DFT results

[LDA] C40 NbSi₂(0001) (P6₂22, No. 180), film thickness 10.9 Å: density of states within about 0.2 eV of the Fermi level = 0.754 states/eV per atom
[r²SCAN] TaNb3N4 (Imm2): density of states within about 0.2 eV of the Fermi level = 0.170 states/eV per atom
[WC] HfSn₂, slab model of the (0001) surface, around 13 angstroms thick, outermost tin swapped out for lead: density of states within about 0.2 eV of the Fermi level = 0.722 states/eV per atom
[LDA] AuCuIn₈(010) (C222, No. 21), film thickness 11.9 Å (remark: doubtful): density of states within about 0.2 eV of the Fermi level = 0.487 states/eV per atom
[GGA-PBEsol] TaV₄(110) (C2/m, No. 12), film thickness 4.1 Å: density of states within about 0.2 eV of the Fermi level = 1.964 states/eV per atom
[GGA-PBEsol] Pt₃Au₂Cu(100) (C2/m, No. 12), film thickness 17.0 Å: density of states within about 0.2 eV of the Fermi level = 0.605 states/eV per atom
[r2SCAN+rVV10] AsNbS₄ (Cm, No. 8), two-dimensional (2D) nanosheet, 1L (remark: doubtful): density of states within about 0.2 eV of the Fermi level = 0.105 states/eV per atom
[GGA-PBE] Ta₄WC₅ (I4/m, No. 87): density of states within about 0.2 eV of the Fermi level = 0.346 states/eV per atom
[PW91] IrPd3 (P21/m): density of states within about 0.2 eV of the Fermi level = 1.546 states/eV per atom
[LDA] ordered PdSe₀.₅Te₀.₅(112̄0) (P6̄m2, No. 187), film thickness 8.1 Å: density of states within about 0.2 eV of the Fermi level = 0.570 states/eV per atom
[PW91] LaSe, slab model of the (001) surface, around 9 angstroms thick, outermost lanthanum swapped out for lutetium: density of states within about 0.2 eV of the Fermi level = 0.450 states/eV per atom
[GGA-PBEsol] TiMoS4 (Pm): density of states within about 0.2 eV of the Fermi level = 0.582 states/eV per atom